Computed values

Task: estimate the PBEsol result for randomly placed Ta atoms on Mo sites in Mo (Im-3m) (25.0 per 100 lattice sites).
Answer: typical Ta–Ta nearest-neighbor distance 2.77 angstrom, typical distance d(Ta–Mo) to the closest Mo atom 2.71 angstrom and typical Mo–Mo nearest-neighbor distance 2.69 angstrom